Simulation summary

1. SnAu2Ba2As (P-6m2, #187): DFT (r2SCAN) electron occupation of the 5p subshell per tin atom 3.6, tin 5p band centre (filled states only, Fermi level at zero) -1.75 eV, electron occupation of the 4s subshell per arsenic atom 1.8, arsenic 4s band centre (filled states only, Fermi level at zero) -10.65 eV, electron occupation of the 4p subshell per arsenic atom 4.4, arsenic 4p band centre (filled states only, Fermi level at zero) -2.47 eV
2. Rh2PtZnO6 (Cmmm, #65): DFT (r2SCAN) electron occupation of the 2p subshell per oxygen atom 4.9, oxygen 2p band centre (filled states only, Fermi level at zero) -4.40 eV
3. LuNiGe2 (Cmcm): DFT (r2SCAN) electron occupation of the 4s subshell per germanium atom 1.3, germanium 4s band centre (filled states only, Fermi level at zero) -9.48 eV, electron occupation of the 4p subshell per germanium atom 2.9, germanium 4p band centre (filled states only, Fermi level at zero) -3.99 eV
4. PaK5Te5 (C2/m, #12): r²SCAN+rVV10 electron occupation of the 3p subshell per potassium atom 6.0, VBM-referenced center of mass of the occupied K 3p partial DOS -13.55 eV, electron occupation of the 6d subshell per protactinium atom 2.8, electron occupation of the 5f subshell per protactinium atom 1.7, VBM-referenced center of mass of the occupied Pa 5f partial DOS -0.62 eV, electron occupation of the 5s subshell per tellurium atom 1.7